[GGA-PBE] orthorhombic MgCuAl2 (space group Cmcm, No. 63), (001) surface plane, thickness t = 7.0 Å (remark: doubtful: it includes the strain energy of another functional's geometry): surface energy γ = 1.4 J/m2
[BLYP] monoclinic HfNbO4 (space group P21/c, No. 14), (001) surface plane, thickness t = 8.0 Å (remark: doubtful: it includes the strain energy of another functional's geometry): surface energy γ = 1.2 J/m2
[SevenNet-0 (machine-learned potential)] ferroelectric LiNbO3 (space group R3c), (11-20) surface, 7.6 Å film: surface energy γ = 0.9 J/m2
[optB88-vdW] orthorhombic VW (space group Cmmm, No. 65), (100) surface plane, thickness t = 10.8 Å (remark: doubtful: it includes the strain energy of another functional's geometry): surface energy γ = 3.6 J/m2